With DFT-LDA, we obtain for MgTiRhAl in F-43m an incompressibility of 150 GPa.
With SevenNet-l3i5 (machine-learned potential), we obtain for VFeCoSn in F-43m an enthalpy of formation of -0.1 eV per atom.
Calculations on BiTeF in P6₃mc ((0001) in-plane biaxial strain of -2%) with r²SCAN+D3(BJ)-ATM yield an average electronic part of the relative permittivity of 8.004 and a n∞ (orientational average) of 2.829.
Calculations on InGa₃Te₂Se₂ in R3m with HSE06+D3(BJ) yield an average volume per atom of 27 Å³/atom.
With r²SCAN, we obtain for KHS in P21/m (+1.2% biaxial strain in the (001) plane) a low-frequency dielectric constant of 6.
Calculations on AlB₄N₅ in R3m with HSE yield an average electron effective mass of 0.48 mₑ.
With rVV10, we obtain for Hf₂NbSe₂Te₄ in P3m1 (+1% [11-20] uniaxial strain) an average volume per atom of 28 Å³/atom.
With revTPSS, we obtain for ordered Sn₀.₁₂₅Ge₀.₇₅Si₀.₁₂₅ in P3m1 an average volume per atom of 24 Å³/atom.
With MACE-MPA-0 (machine-learned potential), we obtain for RuCoNiAl₃ in P4mm ((110) in-plane biaxial strain of -1%) an average volume per atom of 12 Å³/atom.
With PET-OMAD-S (machine-learned potential), we obtain for Cd₃PbSeTe₃ in R3m an enthalpy of formation of -0.3 eV per atom.
With DFT-LDA, we obtain for 2H-vanadium diselenide a spin polarization P close to the Fermi level of -17.29 % and a maximum atom-resolved spin moment of 0.569 μ_B.
With PBEsol+SOC, we obtain for fluorite-type lutetium dihydride in Fm-3m (remark: doubtful: it includes the strain energy of another functional's geometry) an enthalpy of formation of -0.7 eV per atom. Measurements on it find a formation enthalpy of -208 kJ/mol.